Relaxed structures from a DFT study of the reaction As4(g) → As4* (adsorption of a growth species) on clean GaAs(110)

They can include metastable forms and reference structures, such as a clean host or a free molecule. Learned potentials proposed many of the starting structures, and made any amorphous part.

A slab (As34Ga30H12), relaxed in r2SCAN+rVV10 with the first 24 atoms held:
76
Lattice="11.9806 0 0 0 11.2954 0 0 0 25" pbc="T T F"
H 0 0.529 6.033
H 3.994 0.529 6.033
H 7.987 0.529 6.033
H 1.997 3.73 6
H 5.99 3.73 6
H 9.984 3.73 6
H 0 6.176 6.033
H 3.994 6.176 6.033
H 7.987 6.176 6.033
H 1.997 9.378 6
H 5.99 9.378 6
H 9.984 9.378 6
As 0 1.412 7.282
As 3.994 1.412 7.282
As 7.987 1.412 7.282
Ga 1.997 2.824 7.282
Ga 5.99 2.824 7.282
Ga 9.984 2.824 7.282
As 0 7.06 7.282
As 3.994 7.06 7.282
As 7.987 7.06 7.282
Ga 1.997 8.472 7.282
Ga 5.99 8.472 7.282
Ga 9.984 8.472 7.282
Ga 3.993 5.571 9.241
Ga 7.99 5.571 9.239
Ga 11.978 5.571 9.239
Ga 0 11.223 9.243
Ga 3.994 11.223 9.243
Ga 7.987 11.223 9.243
As 1.996 4.162 9.293
As 5.991 4.162 9.293
As 9.984 4.157 9.296
As 1.998 9.809 9.292
As 5.99 9.809 9.292
As 9.984 9.81 9.29
As 0 1.322 11.264
As 3.994 1.325 11.264
As 7.987 1.322 11.264
Ga 1.995 2.745 11.265
Ga 5.993 2.745 11.266
Ga 9.984 2.742 11.274
As 0 6.959 11.265
As 3.994 6.952 11.271
As 7.987 6.959 11.265
Ga 1.999 8.378 11.254
Ga 5.988 8.378 11.254
Ga 9.984 8.381 11.252
As 1.997 9.826 13.236
As 5.99 9.826 13.236
As 9.984 9.831 13.233
As 1.99 4.167 13.275
As 5.998 4.167 13.275
As 9.984 4.157 13.273
Ga 3.994 5.582 13.339
Ga 7.999 5.59 13.33
Ga 11.969 5.59 13.33
Ga 0 11.248 13.321
Ga 3.994 11.241 13.318
Ga 7.988 11.248 13.322
Ga 1.991 2.317 14.83
Ga 5.997 2.318 14.831
Ga 2.011 8.005 14.806
Ga 5.976 8.006 14.806
Ga 9.984 8.017 14.806
Ga 9.984 2.452 15.002
As 3.994 1.133 15.484
As 7.99 1.118 15.484
As 11.979 1.118 15.483
As 0.002 6.835 15.47
As 3.994 6.806 15.49
As 7.984 6.836 15.469
As 11.222 3.946 17.407
As 8.748 3.953 17.4
As 9.985 5.293 18.99
As 9.977 2.843 19.181

A slab (As34Ga30H12), relaxed in r2SCAN+rVV10 with the first 24 atoms held:
76
Lattice="11.9806 0 0 0 11.2954 0 0 0 25" pbc="T T F"
H 0 0.529 6.033
H 3.994 0.529 6.033
H 7.987 0.529 6.033
H 1.997 3.73 6
H 5.99 3.73 6
H 9.984 3.73 6
H 0 6.176 6.033
H 3.994 6.176 6.033
H 7.987 6.176 6.033
H 1.997 9.378 6
H 5.99 9.378 6
H 9.984 9.378 6
As 0 1.412 7.282
As 3.994 1.412 7.282
As 7.987 1.412 7.282
Ga 1.997 2.824 7.282
Ga 5.99 2.824 7.282
Ga 9.984 2.824 7.282
As 0 7.06 7.282
As 3.994 7.06 7.282
As 7.987 7.06 7.282
Ga 1.997 8.472 7.282
Ga 5.99 8.472 7.282
Ga 9.984 8.472 7.282
Ga 0 5.57 9.239
Ga 3.997 5.572 9.241
Ga 7.984 5.571 9.24
Ga 0.001 11.223 9.245
Ga 3.992 11.222 9.243
Ga 7.988 11.222 9.241
As 1.998 4.164 9.29
As 5.991 4.157 9.296
As 9.983 4.161 9.294
As 1.996 9.807 9.294
As 5.99 9.81 9.29
As 9.985 9.809 9.29
Ga 9.987 8.376 11.249
As 0.003 1.325 11.267
As 3.991 1.323 11.263
As 7.989 1.319 11.263
Ga 1.999 2.747 11.261
Ga 5.991 2.736 11.268
Ga 9.983 2.743 11.268
As 0 6.953 11.267
As 3.995 6.958 11.27
As 7.984 6.963 11.266
Ga 1.995 8.377 11.258
Ga 5.987 8.386 11.256
As 1.999 9.818 13.245
As 5.982 9.843 13.235
As 9.99 9.833 13.224
As 5.989 4.137 13.272
As 2.001 4.171 13.266
As 9.973 4.169 13.276
Ga 4.012 5.58 13.333
Ga 7.967 5.586 13.325
Ga 11.978 5.583 13.334
Ga 0.006 11.245 13.326
Ga 7.99 11.249 13.323
Ga 3.981 11.26 13.329
Ga 1.99 2.334 14.832
Ga 9.974 2.326 14.838
Ga 2.002 7.992 14.814
Ga 5.973 8.026 14.802
Ga 10.033 8.024 14.797
Ga 5.988 2.428 15.028
As 8.003 6.88 15.444
As 3.972 1.135 15.485
As 7.995 1.111 15.48
As 11.976 1.142 15.491
As 0.01 6.801 15.491
As 4.003 6.808 15.486
As 6.654 4.37 16.924
As 5.843 2.465 18.362
As 7.981 3.513 18.753
As 5.895 4.734 19.191
